r²SCAN run on Pd5Pt5Zn2 in #12 finished: formation energy = -0.2 eV per atom
r²SCAN run on SrCaAs2O7 in #2 finished: formation energy = -2.3 eV per atom